First-principles data

TiC in contact with Si(111)
functional: r²SCAN
energy per unit interface area: 1.18 J m-2

TiSi2 on Si(111), with segregated Ga
functional: r²SCAN
energy per unit interface area: 1.27 J m-2

ScRu in contact with GaN(0001)
functional: r²SCAN
energy per unit interface area: 0.90 J m-2

HfOs in contact with ZnO(0001)
functional: r²SCAN
energy per unit interface area: -1.38 J m-2

MoSi2 in contact with ZnO(10-10)
functional: r²SCAN
energy per unit interface area: 1.79 J m-2

Eu in contact with BAs(001)
functional: r²SCAN
energy per unit interface area: -2.44 J m-2

TaRu on GaAs(001)
functional: r²SCAN
energy per unit interface area: 0.90 J m-2

WN in contact with AlN(000-1)
functional: r²SCAN
energy per unit interface area: -0.02 J m-2

YGa2 in contact with ZnO(10-10)
functional: r²SCAN
energy per unit interface area: -1.19 J m-2

YSi in contact with Si(001), with interfacial Cl
functional: r²SCAN
energy per unit interface area: 0.51 J m-2

Ga on CdZnTe2(001)
functional: r²SCAN
energy per unit interface area: 0.40 J m-2

LaOs2 on InGaAs2(110)
functional: r²SCAN
energy per unit interface area: -1.16 J m-2

Lu3Si5 in contact with Si(110), with interfacial B
functional: r²SCAN
energy per unit interface area: 0.67 J m-2

Mg2Y in contact with Si(001)
functional: r²SCAN
energy per unit interface area: -0.55 J m-2

ScB2 in contact with β-Ga2O3(001)
functional: r²SCAN
energy per unit interface area: -1.44 J m-2

WRh3 in contact with AlN(000-1)
functional: r²SCAN
energy per unit interface area: 2.48 J m-2